Computed values

Compound, Space group, Theory, Computed mBJ band gap [eV]
triclinic Ca4N4Ti, #2, mBJ, 3.01
trigonal In32O72SbSc15, #143, mBJ, 2.00